First-principles data

Crystal & Space group & System & Functional & Remark & Result \\
\hline
LiIrIn2 & Fm-3m & - & RPBE & not checked against measurements & G/A (ballistic) across (001) 0.757 ×10¹⁵ S/m²; G/A (ballistic) across (110) 0.729 ×10¹⁵ S/m²; G/A (ballistic) across (111) 0.742 ×10¹⁵ S/m²; orientation-averaged ballistic conductance per unit area 0.742 ×10¹⁵ S/m² \\
Zr$_{5}$Sn$_{3}$Se & No. 193 & r²SCAN geometry & r2SCAN with spin–orbit coupling & - & G/A (ballistic) across (0001) 0.254 ×10¹⁵ S/m²; G/A (ballistic) across (10$\bar{1}$0) 0.166 ×10¹⁵ S/m²; G/A (ballistic) across (11$\bar{2}$0) 0.169 ×10¹⁵ S/m²; G/A (ballistic) across (10$\bar{1}$1) 0.231 ×10¹⁵ S/m² \\
LiNi$_{2}$P$_{2}$ & No. 139 & r²SCAN geometry & DFT (PBEsol) & - & G/A (ballistic) across (001) 0.630 ×10¹⁵ S/m²; G/A (ballistic) across (100) 0.688 ×10¹⁵ S/m²; G/A (ballistic) across (110) 0.677 ×10¹⁵ S/m²; G/A (ballistic) across (101) 0.680 ×10¹⁵ S/m²; G/A (ballistic) across (111) 0.671 ×10¹⁵ S/m² \\
Ni$_{3}$InN & No. 221 & r²SCAN geometry & r2SCAN with spin–orbit coupling & - & G/A (ballistic) across (001) 0.344 ×10¹⁵ S/m²; G/A (ballistic) across (110) 0.357 ×10¹⁵ S/m²; G/A (ballistic) across (111) 0.369 ×10¹⁵ S/m² \\
tetragonal Zr$_{2}$Cu & - & r²SCAN geometry & r2SCAN with spin–orbit coupling & the lattice has imaginary phonons at 295 K in one or more functionals & G/A (ballistic) across (001) 0.352 ×10¹⁵ S/m²; G/A (ballistic) across (100) 0.508 ×10¹⁵ S/m²; G/A (ballistic) across (110) 0.491 ×10¹⁵ S/m²; G/A (ballistic) across (101) 0.499 ×10¹⁵ S/m²; G/A (ballistic) across (111) 0.491 ×10¹⁵ S/m² \\
α2-Au$_{3}$Zn & - & r2SCAN-relaxed structure, c < b < a & r2SCAN with spin–orbit coupling & - & G/A (ballistic) across (111) 0.385 ×10¹⁵ S/m² \\
L21 AgAuZn$_{2}$ & - & - & r2SCAN with spin–orbit coupling & not checked against measurements & G/A (ballistic) across (001) 0.864 ×10¹⁵ S/m²; G/A (ballistic) across (110) 0.851 ×10¹⁵ S/m²; G/A (ballistic) across (111) 0.880 ×10¹⁵ S/m²; orientation-averaged ballistic conductance per unit area 0.864 ×10¹⁵ S/m² \\
Pt$_{5}$Al$_{3}$ & No. 55 & crystal structure from r2SCAN, cell edges c, a, b in order of increasing length & DFT (PBEsol) & - & G/A (ballistic) across (111) 0.349 ×10¹⁵ S/m² \\
Hf$_{2}$CuSb$_{3}$ & No. 115 & r²SCAN geometry & DFT (PBEsol) & - & G/A (ballistic) across (001) 0.280 ×10¹⁵ S/m²; G/A (ballistic) across (100) 0.500 ×10¹⁵ S/m²; G/A (ballistic) across (110) 0.467 ×10¹⁵ S/m²; G/A (ballistic) across (101) 0.473 ×10¹⁵ S/m²; G/A (ballistic) across (111) 0.458 ×10¹⁵ S/m² \\
TaPd$_{2}$ & No. 71 & - & r2SCAN with spin–orbit coupling & not checked against measurements & G/A (ballistic) across (001) 0.468 ×10¹⁵ S/m²; G/A (ballistic) across (100) 0.906 ×10¹⁵ S/m²; G/A (ballistic) across (010) 0.886 ×10¹⁵ S/m²; G/A (ballistic) across (110) 0.893 ×10¹⁵ S/m²; G/A (ballistic) across (101) 0.891 ×10¹⁵ S/m²; G/A (ballistic) across (011) 0.830 ×10¹⁵ S/m² \\
Mg$_{2}$Ir$_{5}$AlB$_{2}$ & No. 127 & r²SCAN geometry & r2SCAN with spin–orbit coupling & - & G/A (ballistic) across (001) 0.617 ×10¹⁵ S/m²; G/A (ballistic) across (100) 0.293 ×10¹⁵ S/m²; G/A (ballistic) across (110) 0.284 ×10¹⁵ S/m²; G/A (ballistic) across (101) 0.590 ×10¹⁵ S/m²; G/A (ballistic) across (111) 0.570 ×10¹⁵ S/m² \\
CsCl-type AgZn & - & r²SCAN geometry & HSE06 hybrid DFT & - & G/A (ballistic) across (001) 0.913 ×10¹⁵ S/m²; G/A (ballistic) across (110) 0.895 ×10¹⁵ S/m²; G/A (ballistic) across (111) 0.950 ×10¹⁵ S/m² \\
BaCuSn$_{2}$ & No. 63 & crystal structure from r2SCAN, cell edges c, a, b in order of increasing length & HSE06 hybrid DFT & - & G/A (ballistic) across (111) 0.424 ×10¹⁵ S/m² \\
Ti$_{2}$GaN MAX phase & - & r²SCAN geometry & DFT (PBEsol) & - & G/A (ballistic) across (0001) 0.460 ×10¹⁵ S/m²; G/A (ballistic) across (10$\bar{1}$0) 0.428 ×10¹⁵ S/m²; G/A (ballistic) across (11$\bar{2}$0) 0.423 ×10¹⁵ S/m²; G/A (ballistic) across (10$\bar{1}$1) 0.442 ×10¹⁵ S/m² \\
Y3InC & Pm-3m & r2SCAN structure & DFT (PBEsol) & its Fermi surface is small, so slight doping could change this greatly & G/A (ballistic) across (001) 0.0271 ×10¹⁵ S/m²; G/A (ballistic) across (110) 0.0251 ×10¹⁵ S/m²; G/A (ballistic) across (111) 0.0251 ×10¹⁵ S/m² \\
LuB$_{12}$ & No. 225 & r²SCAN geometry & r2SCAN with spin–orbit coupling & - & G/A (ballistic) across (001) 0.362 ×10¹⁵ S/m²; G/A (ballistic) across (110) 0.413 ×10¹⁵ S/m²; G/A (ballistic) across (111) 0.424 ×10¹⁵ S/m² \\
NiSi & No. 59 & with b the longer of the a and b axes & HSE06 hybrid DFT & not checked against measurements & G/A (ballistic) across (111) 0.543 ×10¹⁵ S/m²; orientation-averaged ballistic conductance per unit area 0.554 ×10¹⁵ S/m² \\
ScCo2Si2 & I4/mmm & r2SCAN structure & DFT (PBEsol) & - & G/A (ballistic) across (001) 0.643 ×10¹⁵ S/m²; G/A (ballistic) across (100) 0.482 ×10¹⁵ S/m²; G/A (ballistic) across (110) 0.467 ×10¹⁵ S/m²; G/A (ballistic) across (101) 0.507 ×10¹⁵ S/m²; G/A (ballistic) across (111) 0.492 ×10¹⁵ S/m² \\
ScGe$_{2}$ & No. 63 & crystal structure from r2SCAN, cell edges c, a, b in order of increasing length & DFT (PBEsol) & - & G/A (ballistic) across (001) 0.715 ×10¹⁵ S/m²; G/A (ballistic) across (100) 0.603 ×10¹⁵ S/m²; G/A (ballistic) across (010) 0.443 ×10¹⁵ S/m²; G/A (ballistic) across (110) 0.597 ×10¹⁵ S/m²; G/A (ballistic) across (101) 0.640 ×10¹⁵ S/m²; G/A (ballistic) across (011) 0.709 ×10¹⁵ S/m² \\
Ni$_{2}$P & No. 189 & r²SCAN geometry & HSE06 hybrid DFT & - & G/A (ballistic) across (0001) 0.496 ×10¹⁵ S/m²; G/A (ballistic) across (10$\bar{1}$0) 0.542 ×10¹⁵ S/m²; G/A (ballistic) across (11$\bar{2}$0) 0.562 ×10¹⁵ S/m²; G/A (ballistic) across (10$\bar{1}$1) 0.520 ×10¹⁵ S/m² \\
HfCo$_{2}$Si$_{2}$ & No. 139 & - & LAK & not checked against measurements & G/A (ballistic) across (001) 0.713 ×10¹⁵ S/m²; G/A (ballistic) across (100) 0.486 ×10¹⁵ S/m²; G/A (ballistic) across (110) 0.459 ×10¹⁵ S/m²; G/A (ballistic) across (101) 0.514 ×10¹⁵ S/m²; G/A (ballistic) across (111) 0.490 ×10¹⁵ S/m²; orientation-averaged ballistic conductance per unit area 0.564 ×10¹⁵ S/m² \\
Li2IrGa & F-43m & r2SCAN structure & DFT (PBEsol) & - & G/A (ballistic) across (001) 0.749 ×10¹⁵ S/m²; G/A (ballistic) across (110) 0.728 ×10¹⁵ S/m²; G/A (ballistic) across (111) 0.717 ×10¹⁵ S/m² \\
LaNi2In & Pmma & r2SCAN structure, axes b < a < c & DFT (PBEsol) & - & G/A (ballistic) across (001) 0.368 ×10¹⁵ S/m²; G/A (ballistic) across (100) 0.453 ×10¹⁵ S/m²; G/A (ballistic) across (010) 0.435 ×10¹⁵ S/m²; G/A (ballistic) across (110) 0.448 ×10¹⁵ S/m²; G/A (ballistic) across (101) 0.408 ×10¹⁵ S/m²; G/A (ballistic) across (011) 0.442 ×10¹⁵ S/m² \\
La$_{2}$InGe$_{2}$ & No. 127 & r²SCAN geometry & HSE06 hybrid DFT & - & G/A (ballistic) across (001) 0.411 ×10¹⁵ S/m²; G/A (ballistic) across (100) 0.261 ×10¹⁵ S/m²; G/A (ballistic) across (110) 0.252 ×10¹⁵ S/m²; G/A (ballistic) across (101) 0.391 ×10¹⁵ S/m²; G/A (ballistic) across (111) 0.371 ×10¹⁵ S/m² \\
β-ZrSi & Cmcm & - & r2SCAN with spin–orbit coupling & not checked against measurements & G/A (ballistic) across (111) 0.308 ×10¹⁵ S/m²; orientation-averaged ballistic conductance per unit area 0.317 ×10¹⁵ S/m² \\
TaSiAs & No. 129 & r²SCAN geometry & r2SCAN with spin–orbit coupling & - & G/A (ballistic) across (001) 0.189 ×10¹⁵ S/m²; G/A (ballistic) across (100) 0.187 ×10¹⁵ S/m²; G/A (ballistic) across (110) 0.190 ×10¹⁵ S/m²; G/A (ballistic) across (101) 0.198 ×10¹⁵ S/m²; G/A (ballistic) across (111) 0.196 ×10¹⁵ S/m² \\
AgCdSb & F-43m & r2SCAN structure & DFT (PBEsol) & without dispersion, so weakly bound layers or chains may lie too far apart & G/A (ballistic) across (001) 0.455 ×10¹⁵ S/m²; G/A (ballistic) across (110) 0.465 ×10¹⁵ S/m²; G/A (ballistic) across (111) 0.482 ×10¹⁵ S/m² \\
Sr$_{3}$In$_{11}$ & No. 71 & r²SCAN geometry, a < b < c setting & HSE06 hybrid DFT & - & G/A (ballistic) across (111) 0.372 ×10¹⁵ S/m² \\
CrB-type VB & No. 63 & - & r2SCAN with spin–orbit coupling & not checked against measurements & G/A (ballistic) across (111) 0.538 ×10¹⁵ S/m²; orientation-averaged ballistic conductance per unit area 0.557 ×10¹⁵ S/m² \\
LuRhSn & P-62m & r2SCAN structure & HSE06 hybrid DFT & - & G/A (ballistic) across (0001) 0.413 ×10¹⁵ S/m²; G/A (ballistic) across (10$\bar{1}$0) 0.351 ×10¹⁵ S/m²; G/A (ballistic) across (11$\bar{2}$0) 0.351 ×10¹⁵ S/m²; G/A (ballistic) across (10$\bar{1}$1) 0.430 ×10¹⁵ S/m² \\
La$_{3}$TiBi$_{5}$ & No. 193 & r²SCAN geometry & LAK & without dispersion, so weakly bound layers or chains may lie too far apart & G/A (ballistic) across (0001) 0.292 ×10¹⁵ S/m²; G/A (ballistic) across (10$\bar{1}$0) 0.133 ×10¹⁵ S/m²; G/A (ballistic) across (11$\bar{2}$0) 0.134 ×10¹⁵ S/m²; G/A (ballistic) across (10$\bar{1}$1) 0.261 ×10¹⁵ S/m² \\
Ta & Im-3m & r2SCAN structure & DFT (PBEsol) & - & G/A (ballistic) across (001) 1.81 ×10¹⁵ S/m²; G/A (ballistic) across (110) 1.76 ×10¹⁵ S/m²; G/A (ballistic) across (111) 1.76 ×10¹⁵ S/m² \\